First-principles data

| Formula | System | Method | Remark | Result |
|---|---|---|---|---|
| F-terminated amorphous HfO2 (6.7 F nm⁻²) | reaction Ru(EtCp)2 → Ru(EtCp)* + EtCp* (Ru(EtCp)2 = bis(ethylcyclopentadienyl)ruthenium) at a full inhibitor layer of aniline (bound by aniline → aniline*; 3.3 per nm²), 1.19 nm² supercell | r2SCAN+rVV10 | not checked against measurements; from a constrained structure, not a true saddle; one patch of a glass that a learned potential made; the slab has a lower form | transition-state energy (relative to the separated reactants) 3.79 eV; activation barrier (from the adsorbed state) 4.64 eV |
| clean copper (111) surface | reaction [C12H28NSi]* + HfCp(NMe2)3 → NMe2* + [C12H28NSi]Hf(C5H5)(NMe2)2* (HfCp(NMe2)3 = (cyclopentadienyl)tris(dimethylamido)hafnium) at a full inhibitor layer of (dimethylamino)dimethyl(octyl)silane (bound by SiMe2(nOct)(NMe2) → SiC12H28N* + ½ H2; 1.3 per nm²), 1.48 nm² supercell | r2SCAN+rVV10 | not checked against measurements | transition-state energy (relative to the separated reactants) 1.77 eV; activation barrier (from the adsorbed state) 2.54 eV; reaction energy (from the separated reactants to the adsorbed products) 0.65 eV |
| bare TiN(100) slab | reaction [C4H9S]* + CCTBA → [C4H9S]Co2(CO)5(C6H10)* + CO (CCTBA = dicobalt hexacarbonyl tert-butylacetylene) at a full inhibitor layer of butanethiol (bound by BuSH → C4H9S* + ½ H2; 5.6 per nm²), less one molecule per cell,, 1.78 nm² supercell | r2SCAN+rVV10 | not checked against measurements; a structure isn't fully relaxed; from a constrained structure, not a true saddle; the reference layer relaxed to a lower form | transition-state energy (relative to the separated reactants) 3.98 eV |
| clean tungsten (110) surface | reaction [C4H9S]* + TaCl5 → Cl* + [C4H9S]TaCl4 at a full inhibitor layer of butanethiol (bound by BuSH → C4H9S* + ½ H2; 6.1 per nm²), 1.48 nm² supercell | rev-vdW-DF2//r2SCAN+rVV10 | not checked against measurements; from a constrained structure, not a true saddle | transition-state energy (relative to the separated reactants) 3.00 eV; activation barrier (from the adsorbed state) 3.61 eV |
| clean ruthenium (0001) surface | reaction Ni(dmap)2 → Ni(dmap)* + dmap* (Ni(dmap)2 = bis(1-dimethylamino-2-propoxo)nickel), 1.57 nm² supercell | RPBE//r2SCAN+rVV10 | r2SCAN+rVV10 missed its lab check on barriers; the saddle may be that of another motion | transition-state energy (relative to the separated reactants) -0.07 eV |